Computed values

DFT-PBEsol run on Pt2Cu4Al9 (R3) finished: density of states within about 0.4 eV of the Fermi energy = 0.235 states/eV per atom
DFT-PBEsol run on tetragonal CaCo₄P₂ (P4₂/mnm), neutral cobalt monovacancy (V_Co), 28-atom simulation cell finished: density of states within about 0.4 eV of the Fermi energy = 0.965 states/eV per atom, degree of spin polarisation around EF = -1.54 %, net μ_spin per cell = 0.473 μ_B, maximum spin magnetic moment on a single atom = 0.171 μ_B
DFT (LDA) run on tetragonal ZrMnFeP₂ (I4̄m2) finished: density of states within about 0.4 eV of the Fermi energy = 0.643 states/eV per atom
DFT-PBEsol run on tetragonal Ca₄AuBi₃ (P4/mmm), mercury substitutional on gold (Hg_Au), substituted fraction x = 1/4 finished: density of states within about 0.4 eV of the Fermi energy = 0.364 states/eV per atom
HSEsol run on orthorhombic Sr₅Ag₃ (Fmmm), neutral strontium interstitial (Srᵢ), 32-atom simulation cell finished: density of states within about 0.4 eV of the Fermi energy = 0.615 states/eV per atom
DFT-PBEsol run on δ-Pd2Al3 (P-3m1), Be substituting for Pd, 1 in 18 finished: density of states within about 0.4 eV of the Fermi energy = 0.233 states/eV per atom
DFT-r2SCAN run on cubic CrMnCoSi (F4̄3m), neutral chromium antisite on the cobalt site (Cr_Co), 32-atom simulation cell (remark: doubtful: the cells may be in different spin or electronic states, so their differences needn't come from the stated change) finished: density of states within about 0.4 eV of the Fermi energy = 0.628 states/eV per atom, degree of spin polarisation around EF = -6.27 %, net μ_spin per cell = 59.89 μ_B
DFT-HSE06 run on tetragonal Ba₂AgGa₄Ge₃ (P4̄m2), neutral barium monovacancy (V_Ba), 30-atom simulation cell finished: density of states within about 0.4 eV of the Fermi energy = 0.288 states/eV per atom
DFT-r2SCAN run on Mg2ZrPt3 (P4/mmm), Hf substituting for Zr, 1 in 4 finished: density of states within about 0.4 eV of the Fermi energy = 0.487 states/eV per atom
DFT-HSE06 run on monoclinic Cu₆Zn₆In (C2/m), neutral zinc monovacancy (V_Zn) (site 1 of 3), 26-atom simulation cell finished: density of states within about 0.4 eV of the Fermi energy = 0.221 states/eV per atom
HSE12s run on rhombohedral Sc₃Pd₂ (R3̄), tungsten substitutional on scandium (W_Sc) (10-fold site), substituted fraction x = 1/18 finished: density of states within about 0.4 eV of the Fermi energy = 0.762 states/eV per atom
HSE03 run on trigonal Nb₂WSe₂Te₄ (P3m1), neutral selenium monovacancy (V_Se) (site 2 of 2), 36-atom simulation cell finished: density of states within about 0.4 eV of the Fermi energy = 0.573 states/eV per atom
vdW-DF2 run on rhombohedral RuCo₃Ge₃Si (R3), neutral ruthenium antisite on the germanium site (Ru_Ge), 32-atom simulation cell finished: density of states within about 0.4 eV of the Fermi energy = 0.761 states/eV per atom, net μ_spin per cell = 0.002 μ_B, maximum spin magnetic moment on a single atom = 0.001 μ_B
MGGAC run on monoclinic Sc₆As₃SeS₂ (C2/m), neutral scandium monovacancy (V_Sc) (next to 3 As and 3 S), 36-atom simulation cell finished: density of states within about 0.4 eV of the Fermi energy = 0.306 states/eV per atom
vdW-DF3-opt2 run on Nb2WS4Se2, Sb substituting for Se in a sheet, 1 in 8 finished: density of states within about 0.4 eV of the Fermi energy = 0.533 states/eV per atom
DFT-HSE06 run on cubic IrSn₂ (Fm3̄m), palladium substitutional on tin (Pd_Sn), substituted fraction x = 1/16 finished: density of states within about 0.4 eV of the Fermi energy = 0.397 states/eV per atom